1. gaseous Co(allyl)(CO)2, name: (allyl)dicarbonylcobalt: B2GP-PLYP-D3(BJ)//ωB97X-D3(BJ) (remark: not checked against measurements; the double hybrid and the other functionals disagree; spin-contaminated; this method's vertical and adiabatic electronic energies are in an impossible order, so at least one is poor) EA_adiab -0.60 eV
2. gaseous WF(NH2), name: amidofluorotungsten: r2SCAN-D4//ωB97X-D3(BJ) (remark: not checked against measurements; a ground state's spin is unsure; this method's vertical and adiabatic electronic energies are in an impossible order, so at least one is poor) EA_adiab 0.88 eV
3. gaseous CuCl(NCMe), name: (acetonitrile)chlorocopper: CCSD(T)//ωB97X-D3(BJ) (remark: not checked against measurements; the ion may have a lower form) AEA with rearrangement upon electron attachment 0.46 eV
4. gaseous Cu(nacnac)(SMe2), name: (dimethyl sulfide)(N,N'-dimethyl-2,4-pentanediiminato)copper: ωB97M-V//ωB97X-D3(BJ) (remark: not checked against measurements; the ion is at best metastable; a dipole-bound anion wouldn't show in this basis) adiabatic EA (anion relaxes to weakly associated fragments) -0.76 eV
5. gaseous Co(CO)(thf), name: carbonyl(tetrahydrofuran)cobalt: ωB97M-V//ωB97X-D3(BJ) (remark: not checked against measurements; the ion is at best metastable; spin-contaminated) adiabatic EA (anion relaxes to weakly associated fragments) -0.37 eV
6. gaseous MnCp(CO)2(CNMe), name: dicarbonyl(cyclopentadienyl)(methyl isocyanide)manganese: ωB97M-V//ωB97X-D3(BJ) (remark: not checked against measurements; the ion is at best metastable; a dipole-bound anion wouldn't show in this basis) EA_adiab -0.23 eV
7. gaseous Ni(CO), name: carbonylnickel: r2SCAN-D4//ωB97X-D3(BJ) EA_adiab 0.85 eV
8. gaseous BH2(OH2), name: aquadihydridoboron: PBE0-D3(BJ)//ωB97X-D3(BJ) (remark: not checked against measurements; the neutral has a lower form; this method's vertical and adiabatic electronic energies are in an impossible order, so at least one is poor) adiabatic EA (anion relaxes to weakly associated fragments) 3.30 eV
9. gaseous Hf(SiCl3)(NMe2)2, name: bis(dimethylamido)(trichlorosilyl)hafnium: ωB97M-V//ωB97X-D3(BJ) (remark: not checked against measurements; a ground state's spin is unsure) EA_adiab 1.04 eV
10. gaseous W(CO)3(NCMe), name: (acetonitrile)tricarbonyltungsten: ωB97M-V//ωB97X-D3(BJ) (remark: not checked against measurements) AEA with rearrangement upon electron attachment 2.11 eV
11. gaseous Mo(CO)5(PMe3), name: pentacarbonyl(trimethylphosphine)molybdenum: ωB97M-V//ωB97X-D3(BJ) (remark: not checked against measurements) adiabatic EA (anion relaxes to weakly associated fragments) 0.09 eV, vertical electron detachment energy of the weakly bound anionic fragment complex 2.13 eV